Simulation summary

crystal, symmetry, system, functional, remark, result
trigonal PNO, "P3₂, No. 145", -, HSE06, -, computed E_gap 7.2 eV
trigonal ZrVSe₃Te, "P3m1, No. 156", -, mBEEF, -, total magnetic moment per atom 0.2 μB per atom
tetragonal CaLaS₂, "P4/mmm, No. 123", -, LDA, without LO-TO splitting, maximum zone-center phonon frequency (no LO-TO splitting) 287 cm^-1
tetragonal MoIrGeSi, "P4mm, No. 99", -, HSE06, -, enthalpy of formation -0.2 eV/atom
rhombohedral Bi₄SSe₃Te₂, "R3m, No. 160", -, MACE-MPA-0+D3(BJ) (machine-learned potential), -, Hill shear modulus 16.16 GPa; Young's modulus E in the Hill approximation 42.21 GPa; single-crystal elastic constant C11 70.34 GPa; single-crystal elastic constant C12 26.95 GPa; single-crystal elastic constant C13 26.61 GPa; single-crystal elastic constant C33 39.23 GPa
hexagonal Zr₃Ga, "P6₃/mmc, No. 194", -, PET-OMat-S (machine-learned potential), -, enthalpy of formation -0.3 eV/atom
trigonal Ca₂SnTe₃, "P3̄m1, No. 164", -, PBEsol, -, ΘD (elastic) 230.6 K
trigonal HfZr₂SiC₄, "P3m1, No. 156", -, DD-r2SCANH, -, computed E_gap 1.4 eV
cubic CrIr₃, "Pm3̄m, No. 221", under uniaxial strain of +3% in the [111] direction, vdW-DF, without LO-TO splitting, maximum zone-center phonon frequency (no LO-TO splitting) 179 cm^-1
tetragonal Na₂InGaS₄, "I4̄2m, No. 121", -, r2SCAN, -, me* 0.25 m_e
Al4N2AsSb, Pmm2, -, mBEEF, -, enthalpy of formation -0.6 eV/atom
orthorhombic Zn₂InNO₂, "Cmc2₁, No. 36", -, PET-OMat-S (machine-learned potential), -, "Hill shear modulus 44.95 GPa; Young's modulus E in the Hill approximation 119.9 GPa; Poisson's ratio (Voigt–Reuss–Hill average) 0.334; vL (polycrystal) 5.518 km s⁻¹; speed of sound (shear waves, polycrystal) 2.756 km s⁻¹; ΘD (elastic) 385.3 K"
Ta2W2Ru, I4/mmm, -, vdW-DF2, -, enthalpy of formation -0.2 eV/atom
cubic NaLi₃TiS₄, "P4̄3m, No. 215", -, PET-MAD-S 1.6 (machine-learned potential), -, volume 23 A^3/atom
hexagonal BaIn₂P₂, "P6₃/mmc, No. 194", -, PET-OMat-S (machine-learned potential), -, "single-crystal elastic constant C44 35.22 GPa; Poisson's ratio (Voigt–Reuss–Hill average) 0.216; vL (polycrystal) 4.224 km s⁻¹; speed of sound (shear waves, polycrystal) 2.542 km s⁻¹; ΘD (elastic) 273.3 K"
orthorhombic WAl₂, "Cmcm, No. 63", -, MACE-MPA-0 (machine-learned potential), -, volume 15 A^3/atom